At the GGA-PBEsol level, a neutral Zn monovacancy (V_Zn) (site 1 of 6) in ordered ZnS0.5Se0.5 [P3m1, No. 156] (36-atom cell, chemical potentials of the pure elements) shows a defect formation energy of 3.02 eV.

According to r²SCAN, TiMo3C2N2(11-20) surface [P-3m1, No. 164] (film 4.3 angstroms in thickness) has a calculated band gap of 0.00 eV.

At the GGA-PBE level, HfZr2CN2 [I4mm, No. 107] shows a density of states within about 0.2 eV of the Fermi level of 0.264 states/eV per atom, a shear modulus (Hill average) of 171.2 GPa, a Young's modulus (Hill average) of 417.0 GPa, an elastic constant C11 of 470.2 GPa, an elastic constant C12 of 169.3 GPa and an elastic constant C13 of 108.1 GPa.

According to PET-MAD-S 1.6 (machine-learned potential), NbMo2 [P-3m1, No. 164] has a volume of 16.5 Å³ per atom.